Simulation summary

Ba2SmCu3O7 (space group Pmmm) / DFT (r2SCAN) (remark: 4f moments left out) / log moment slope with log volume 0.76 / hydrostatic bulk modulus 123 GPa
SrYGa4 (space group I-4m2) / DFT (r2SCAN) / interband ε2 (3 eV) 13 / interband ε2 (5 eV) 8.0
Rb2ZnO2 (space group P21/c) / r²SCAN shifted to the HSE06 gap / refractive index at long wavelengths 1.73 / electronic permittivity 2.99 / refractive index at 589 nm 1.78 / birefringence at long wavelengths 0.046 / birefringence at 589 nm 0.049 / Abbe number 17
Ca6SbSe4 (space group #63) / r²SCAN+rVV10 / states at Fermi level with spin-orbit coupling 0.04 per eV per atom
NH4(C2HO4)(C2H2O4)·2H2O (space group P-1) / r²SCAN+SOC / valence spin splitting 0.00 meV / valence spin splitting coefficient α 0.00 eV Å / conduction spin splitting 0.00 meV / conduction spin splitting coefficient α 0.00 eV Å
LiWMoO3(PO4)2 (space group #8) / r²SCAN+U / electron density of states mass 6.5 m_e / effective density of conduction states at 300 K 4.2e+20 per cm³ / distance to the next conduction band of its spin 0.06 eV / hole mass 3.3 m_e / hole density of states mass 4.7 m_e / effective density of valence states at 300 K 2.6e+20 per cm³
C24H40O6 (space group #2) / r²SCAN+rVV10 shifted to the HSE06 gap / refractive index at 589 nm (at 25° from a) 1.57 / refractive index at 589 nm (at 58° from c) 1.59 / refractive index at 589 nm (at 39° from c) 1.64
Y3MnFe8 intermetallic (space group #160) / DFT (r2SCAN) / site moments (Mn) 3.91 μB
Rh6IrGa (space group P4/mmm) / DFT (r2SCAN) / states at the Fermi level 0.78 per eV per atom
HfZrZnAl intermetallic (space group #119) / DFT (r2SCAN) / mean Bader charge (Hf) 0.80 e / mean Bader charge (Zr) 0.88 e / mean Bader charge (Zn) -0.95 e / mean Bader charge (Al) -0.73 e
Sr2InSnSe5 (strontium indium tin selenide) (space group #36) / r²SCAN+rVV10 / nearest neighbours (In–Se) 2.53 Å / nearest neighbours (Sn–Se) 2.65 Å / nearest neighbours (Sr–Se) 3.14 Å
Sc6Pd5Sb (scandium palladium antimonide) (space group #65) / DFT (r2SCAN) / volume 19 Å³ per atom
InNb3S6 (indium niobium sulfide) (space group #193) / DFT (r2SCAN) / shear modulus 36.0 GPa / Young's modulus 85.1 GPa / Poisson ratio 0.18 / density 4.87 g/cm³ / hydrostatic bulk modulus 27.2 GPa / universal anisotropy index 3.9
Cs2ScU3O12 (space group R-3m) / DFT (r2SCAN) / plasma frequency 1.10 eV / rms Fermi velocity 1.50 ×10⁵ m/s / resistivity times mean free path 66.1 ×10⁻¹⁶ Ω m² / lowest plasma frequency 0.85 eV / highest plasma frequency 1.48 eV / resistivity times mean free path along best axis 40.3 ×10⁻¹⁶ Ω m²
NiGaAl4 intermetallic (space group #141) / DFT (r2SCAN) / shear modulus 63.4 GPa / Young's modulus 157 GPa / Poisson ratio 0.24 / density 4.00 g/cm³ / hydrostatic bulk modulus 101 GPa / universal anisotropy index 0.33
CoMnTeO6 (space group #102) / r²SCAN+U / calculated least direct gap 0.59 eV / calculated band gap with spin-orbit coupling 0.50 eV
BaCa2F7 (barium calcium fluoride) (space group #12) / DFT (r2SCAN) / volume 14 Å³ per atom
SmAuAl intermetallic (space group #62) / DFT (r2SCAN) / electrons per atom (filled shells, Sm 5d) 2.2 / band centre from the Fermi level (filled shells, Sm 5d) -2.37 eV / electrons per atom (filled shells, Au 5d) 9.5 / band centre from the Fermi level (filled shells, Au 5d) -5.28 eV / electrons per atom (filled shells, Al 3p) 2.4 / band centre from the Fermi level (filled shells, Al 3p) -2.49 eV
K3TlTe4 (space group Immm) / r²SCAN+rVV10 / calculated band gap with spin-orbit coupling 0.00 eV
PtSe2 (platinum selenide) (space group #166) / r²SCAN+rVV10 / gap slope with pressure -228 meV/GPa / calculated gap slope with log volume 7.27 eV / calculated least direct gap slope with log volume 2.98 eV / hydrostatic bulk modulus 31.9 GPa
C16H24Cl4N2Pd (space group C2) / r²SCAN+rVV10 / electrons per atom (filled shells, N 2p) 3.9 / band centre from the valence band top (filled shells, N 2p) -7.95 eV / electrons per atom (filled shells, H 1s) 0.6 / band centre from the valence band top (filled shells, H 1s) -6.05 eV / electrons per atom (filled shells, Pd 4d) 8.8 / band centre from the valence band top (filled shells, Pd 4d) -1.41 eV
Pt5RhTe12 (platinum rhodium telluride) (space group #12) / r²SCAN+rVV10 / states at Fermi level with spin-orbit coupling 0.15 per eV per atom
K3AgO2 (potassium silver oxide) (space group #58) / r²SCAN shifted to the HSE06 gap / refractive index at long wavelengths 1.80 / electronic permittivity 3.26 / refractive index at 589 nm 1.87 / birefringence at long wavelengths 0.056 / birefringence at 589 nm 0.064 / Abbe number 15
Ba2TaAs3 (barium tantalum arsenide) (space group #63) / r²SCAN+rVV10 (remark: metallic, and in good metals electrons carry most of the heat) / bulk over shear modulus 2.03 / longitudinal sound speed 3.61 km/s / transverse sound speed 1.97 km/s / mean sound speed 2.20 km/s / Debye temperature 215 K / minimum lattice thermal conductivity 0.45 W/(m K)